DFT results

| Formula | Symmetry | Theory | Density of states at the Fermi level [per eV per atom] |
|---|---|---|---|
| Mo$_{2}$Rh$_{3}$Pt$_{3}$ | P-6m2, hexagonal | DFT-r2SCAN | 1.16 |